Computed values

| Compound | Space group | Case | Theory | Remark | Result |
|---|---|---|---|---|---|
| AlH2(N(CH3)3) adsorbed on Al-terminated θ-CuAl2(001) | - | - | RPBE//rev-vdW-DF2 | the same calculation in rev-vdW-DF2 missed its lab check | ΔEf [Al(s), CH4(g), NH3(g), H2(g) reference] 2.61 eV |
| a single Cu adatom on one layer of pseudomorphic Zn on Cu(100) | - | - | r2SCAN+rVV10 | this method missed its lab check on metal adatoms; the added element's arrangement is assumed | adatom adsorption energy, E_ads = E(slab+atom) − E(slab) − E(atom) -3.229 eV |
| Al adatom on Al/Ni-terminated D513 Ni2Al3(11-20) | - | ideal bulk-truncated surface | DFT (r2SCAN) | not checked against measurements; its lowest form is Al on Ni's site plus Ni adatom; this ideal face wouldn't be stable in equilibrium | Vineyard attempt frequency along [001] 6.1 THz; imaginary frequency at the top of the migration barrier along [001], given as a positive number 3.1 THz |
| substrate-free film of 4 cation planes cleaved parallel to (111) from a rhombohedral HfO2 crystal (R3) | - | 5.1 × 5.1 × 5.1 Å cell setting, bare surfaces identified by the as-cleaved polarization direction | one-shot HSE06 on r2SCAN+rVV10 orbitals and geometries | not checked against measurements | bulk energy of the parent phase with respect to monoclinic P21/c bulk 211.0 meV per cation |
| oxygen vacancy with incorporated nitrogen near the interface between amorphous HfO2 and the amorphous InGaZn4O7 beneath it | - | a-InGaZn4O7 side of interface 2, d = 0.9 Å | hybrid DFT (HSE06) | one site in one model | total spin moment in charge state +2 1 μ_B; N–O bond length, the shortest bond of the N atom, in charge state +2 1.349 Å; net atomic charge on the N atom from IAO population analysis, charge state +2 -0.45 e; largest Hirshfeld-projected spin on any one atom, an N atom, charge state +2 0.67 μ_B |
| tetragonal (P42/nmc) ZrO2 with Be on 3.12% of the cation sites and compensating vacancies on 1.56% of the O sites | - | clamped to the polar phase's (111) plane at -2% biaxial strain, in its own lowest orientation, one quasi-random Zr31BeO63 cell | HSE06 on r2SCAN+rVV10 geometries | not checked against measurements | calculated energy gap (counting any defect levels) 5.69 eV |
| (0001) face of beta-Si3N4 bearing 6.0 NH2 and 6.0 NH species per square nanometre | - | C atom (in C2H6ClSi; bonded to 3 H and Si; one of 2 alike) of the adsorbed product of the step N-H* + SiMe3Cl → N-SiMe2Cl* + CH4, coverage 0.67 × 10¹⁴ cm⁻² | r2SCAN+rVV10 | the product may have lower forms | C–H bond length 1.09 Å; C–Si bond length 1.86 Å; Δz above the uppermost heavy atom of the adsorbate-free surface 2.4 Å |
| 5-cation-layer rutile (P42/mnm) SnO2(100) slab in vacuum | - | clean surface | HSE06 on r2SCAN+rVV10 geometries | not checked against measurements | surface energy (mean of both faces) 1.32 J m⁻²; total energy minus that of the bulk rutile (P42/mnm) phase 502.5 meV per cation; absolute electrostatic potential energy difference between the vacuum regions on either side of the slab 0.00 eV |
| gaseous BH2I⁻ | - | doublet, anion of: iodoborane | ωB97X-D3(BJ) | - | harmonic vibrational frequency of mode 1 of 6 (ascending order) 407 cm-1; harmonic vibrational frequency of mode 2 of 6 (ascending order) 636 cm-1; harmonic vibrational frequency of mode 3 of 6 (ascending order) 735 cm-1; harmonic vibrational frequency of mode 4 of 6 (ascending order) 1082 cm-1; harmonic vibrational frequency of mode 5 of 6 (ascending order) 2492 cm-1; harmonic vibrational frequency of mode 6 of 6 (ascending order) 2600 cm-1 |
| gaseous SiCl(OMe)2 | - | name: chlorodimethoxosilicon | binary-encounter-Bethe (BEB) theory on Hartree-Fock orbitals with an ωB97M-V threshold | not checked against measurements | maximum total EI cross section 13.9 Å²; E(σ_max) for electron-impact ionization 80 eV |
| aqueous cleavage of the Si-N bond of SiF3-N(SiH3)2 (a cluster model of silicon nitride) by water (helped by NH4⁺) | - | explicit solvation by 3 further H2O, 1 mol dm⁻³ etchant, by an associative mechanism | ωB97M-V/SMD//B3LYP-D4 | this method missed its lab check; ωB97M-V's Si-N barriers are far below those from measured etch rates | gas-phase ΔEel part of the activation Gibbs energy at 25 °C 16.5 kJ/mol; continuum solvation contribution to the Gibbs energy of activation at 25 °C -47.9 kJ/mol; zero-point energy contribution to the Gibbs free energy of activation at 25 °C 7.0 kJ/mol; thermal enthalpy term in the activation free energy at 25 °C -6.1 kJ/mol; entropic component of the activation free energy (−TΔS, 25 °C) 70.4 kJ/mol |
| a-SiO2 surface at a coverage of 4.1 OH/nm² | - | band of the O-H stretch of OH bonded to Si (2 modes per cell) at the reacting site before the step O-H* + SiCl4 → O-SiCl3* + HCl, simulation cell of 1.5 nm² | r2SCAN+rVV10 | one small patch, and a learned potential made the glass | ⟨d⟩ of the stretching bonds 0.959 Å; Cartesian force constant of the bonded pair projected onto the bond axis 50.8 eV/Å² |
| one added water molecule (whole or as two hydroxyls) in amorphous InGaZnO4 of low density (4.75 g/cm³) | - | at a site beside a void where it rests at charge 0 as two hydroxyls, with O bonded to Zn at 2.03 Å, Zn at 2.07 Å, In at 2.20 Å, and O bonded to Zn at 1.95 Å, In at 2.19 Å, Fermi level at the conduction band minimum, against water vapour | DFT (r2SCAN) | a learned potential made the glass; not checked against measurements, and a related check on crystals missed; without dispersion; one site in one model; includes a lasting rearrangement of the glass | ΔEf (charge 0) -1.63 eV |
| the reaction CH4* → CH3* + H* on Ir(111) precovered with 7.8 CH3 per nm² | - | 1.03 nm² cell | rev-vdW-DF2 | the barrier may be too high, as the path starts above the reactants' lowest state | transition-state C–H bond length for the bond being broken 1.52 Å; TS imaginary mode frequency with a frozen slab (absolute value) 864 cm-1; q_ads(TS), net Bader charge 0.05 e; zero-point energy correction to the forward activation energy -0.05 eV |
| gas-phase DEA channel Ga(NCO)2 + e⁻ → Ga(NCO)⁻ + NCO | - | - | r2SCAN-D4//ωB97X-D3(BJ) | not checked against measurements | thermochemical reaction threshold ΔE(0 K) 1.73 eV |
| reaction MoH2Cp2* + O* → MoH2(Cp)* + cyclo[CH(O)CHCHCHCH]* on Mo(321) | - | - | r2SCAN+rVV10//rev-vdW-DF2 | the same calculation in rev-vdW-DF2 missed its lab check; only an estimate, as no saddle converged | ΔE‡ from the separately adsorbed reactants 2.56 eV |
| gaseous PF2Cl⁺ | - | doublet, cation of: chlorodifluorophosphine | ωB97X-D3(BJ) | - | harmonic vibrational frequency of mode 1 of 6 (ascending order) 254 cm-1; harmonic vibrational frequency of mode 2 of 6 (ascending order) 316 cm-1; harmonic vibrational frequency of mode 3 of 6 (ascending order) 403 cm-1; harmonic vibrational frequency of mode 4 of 6 (ascending order) 638 cm-1; harmonic vibrational frequency of mode 5 of 6 (ascending order) 996 cm-1; harmonic vibrational frequency of mode 6 of 6 (ascending order) 1065 cm-1 |
| ordered Hf0.5Zr0.5O2 | #7 | Pt at the Hf position, spin-polarized, total moment 0 μB at charge state -2 and 1 μB at charge state -3, not the lowest-energy structure but a metastable one at charge state -3 | hybrid DFT (HSE06) | one charge is never the lowest (negative U); the host also self-traps holes; such barriers missed their lab check, and real ones can be far lower | classical barrier for hole capture at charge state -3 (configuration-coordinate diagram) 2.34 eV; Eb (Marcus), hole capture, q = -3 2.11 eV |
| IrAl | #221 | Ti at the Ir position | RPBE | - | Ti defect site moment along the supercell's total magnetic moment 1.33 μ_B |
| the reaction Co(tmeda)Cl2(g) + 8 SiH2Cl2(g) → CoSi2(s) + tmeda(g) + 6 SiHCl3(g) + 5 H2(g) | - | tmeda: tetramethylethylenediamine | r2SCAN+rVV10//rev-vdW-DF2 | this method missed its lab check, putting depositions too far uphill | electronic contribution to the reaction energy -2.06 eV; free energy of reaction, ΔGr, at 200 °C and a partial pressure of 1 bar for each gas -3.47 eV; free energy of reaction, ΔGr, at 300 °C and a partial pressure of 1 bar for each gas -3.70 eV; free energy of reaction, ΔGr, at 400 °C and a partial pressure of 1 bar for each gas -3.95 eV |
| otherwise H-covered Si(110) | - | reaction SiH2Cl* + H* → SiH2* + HCl(g) (elimination from an adsorbed fragment; the group's Cl leaves with the other site's H) at two bonded surface atoms (Ge-SiH2Cl and Ge-H), 1.25 nm² cell | rev-vdW-DF2//r2SCAN+rVV10 | not checked against measurements; the path's product lies well above the lowest | energy of reaction to the separated products 2.47 eV |
| Si(111) whose top-layer Si atoms each carry one H | - | etch step (*Si)SiI3 + I(g) → *Si• + SiI4(g) (I• breaking the last Si-Si back bond), cell area 1.15 nm² | r2SCAN+rVV10 | its electronic state is in doubt | ZPVE correction to the activation barrier from the adsorbed state -0.04 eV |
| m-zirconium(IV) oxide | - | Ga at the Zr position, net charge -1 per defect, number density 1 x 10^20/cm^3, scattering by free charge carriers excluded | HSE06 (partly with r2SCAN force constants) + T-matrix and Boltzmann transport | the same calculation in r2SCAN missed its lab check on dopants that give free carriers; the defect's scattering is probably a little low; the host's anharmonic force constants fit less well than usual | mean phonon scattering rate at 1.5 THz due solely to defect-induced IFC changes 2.1 ns⁻¹; mean phonon scattering rate at 2 THz due solely to defect-induced IFC changes 9.5 ns⁻¹; mean phonon scattering rate at 3 THz due solely to defect-induced IFC changes 98 ns⁻¹; mean phonon scattering rate at 4 THz due solely to defect-induced IFC changes 110 ns⁻¹; mean phonon scattering rate at 6 THz due solely to defect-induced IFC changes 88 ns⁻¹; mean phonon scattering rate at 8 THz due solely to defect-induced IFC changes 120 ns⁻¹ |
| Hf(NH)Br* on Hf/N-terminated HfN(100) | - | - | rev-vdW-DF2 | the program warned about an electronic state | total net Bader charge summed over the adsorbate atoms -0.59 e; work function shift on adsorption at 1 adsorbate per 1.03 nm² 0.52 eV; largest harmonic frequency of the adsorbed species 3442 cm-1 |
| the aqueous cleavage of the Si-O bond of Si(OH)3-OSi(OH)3 (a cluster model of SiO2) by acid hydrolysis with H3O⁺ | - | 4 further explicit waters, etchant at 1 mol/L, an alternative to the lowest path found, associative path | PBE0-D3(BJ)/SMD//B3LYP-D4 | this method missed its lab check; probably too high, as the hydronium must stay beside the bond | effective activation Gibbs energy at 25 °C (maximum rise above the lowest preceding minimum, reactants included) 82.7 kJ/mol |
| reaction cyclo[C(CHC)CHCHCHCH]* → CHCHCHC(CH)CHC* on Rh(111) precovered with 4.0 CO per nm² | - | A = 1.01 nm² | rev-vdW-DF2 | not checked against measurements | reaction energy for separately adsorbed reactants and products 0.66 eV |
| reaction Ni(iPr-amd)2* → Ni(CH3CH(CH3)NC(CH3)NC(CH3)CH3)(iPr-amd)* + H* on Al/Ni-terminated NiAl(110) precovered with 0.6 iPr-amd per nm² | - | 1.64 nm² cell, iPr-amd: N,N'-diisopropylacetamidinate | optB88-vdW//rev-vdW-DF2 | the same calculation in rev-vdW-DF2 missed its lab check on clean surfaces' barriers | activation energy from the adsorbed reactant 1.18 eV; apparent activation energy relative to the gas-phase reactant -0.32 eV |
| aqueous cleavage of the Si-C bond of Si(OH)3-CH=CH2 (a cluster model of a low-k film, as made or after a plasma) by F⁻ | - | explicit solvation by 3 further H2O, 1 mol dm⁻³ etchant, by an associative mechanism | LC-ωPBE-D3(BJ)/SMD//B3LYP-D4 | this method missed its lab check | effective activation Gibbs energy at 25 °C (maximum rise above the lowest preceding minimum, reactants included) 157.8 kJ/mol; common logarithm of the transition-state theory (TST) rate per bond per second in 1 molar etchant at 25 °C -14.8 |
| SiBCN (amorphous, 8 at% H, model formula Si28B24N54C8H10) | - | one NH3 molecule, at the bottleneck of one simulation cell, centered 1.35 Å from the nearest atom of the unperturbed glass, shortest guest–host contact N···H 1.63 Å | r2SCAN+rVV10 | not checked against measurements; the glass is a bond-switching model; for the intact gas, which may also react with the glass; the gas only turns or shifts at the saddle; the barrier is only a lower bound for its path; a lower path may be missing | Ea for permeation (highest transition state on the easiest route through the glass vs. the free gas) 0.53 eV; overall diffusion barrier along the optimal minimum-energy path (MEP) through the glass, referenced to the lowest-energy site 2.41 eV; change in the permeation barrier due to zero-point motion 0.12 eV |
| aqueous conversion of [MoO2(C2O4)2]²⁻ (distorted octahedral, singlet, ligand bound by 4 carboxyl O) to [MoO2(C2HO4)(C2O4)(OH)]²⁻ (octahedral, singlet, ligand bound by 3 carboxyl O, protonated at carboxyl O) | - | balanced by liquid water; ligand, in any protonation state: oxalate | LC-ωPBE-D3(BJ)/SMD//B3LYP-D4 with no outer waters | not checked against measurements | standard ΔG at 25 °C 27.5 kJ/mol |
| dissociative electron ionisation of an isolated WF2Cl3 molecule giving neutral WFCl3, F⁺ and 2 outgoing electrons | - | - | ωB97M-V//ωB97X-D3(BJ) | not checked against measurements | thermochemical reaction threshold ΔE(0 K) 21.95 eV |
| amorphous SiO2 with one OH group per six Si atoms (Si36O75H6 model) | - | one N2 molecule, deepest energy well in a single cell, centered 3.01 Å from the closest atom of the undisturbed matrix, with a closest contact of 3.02 Å between N and O | PBE0-D3(BJ) on r2SCAN+rVV10 geometries | not checked against measurements; the glass is a bond-switching model | energy of solution from the gas phase (negative if energetically favourable) -0.22 eV |